First-principles data

Crystal, Symmetry, Functional, Magnetization M [μB per atom]
La2Cu2In, P4/mbm, DFT (r2SCAN), 0.00
chrysoberyl (BeAl2O4), -, r²SCANh, 0.00
Sb4Te3, "R-3m, #166", r²SCAN+rVV10, 0.00
Th2Ge3Sb, "Amm2, #38", DFT (r2SCAN), 0.00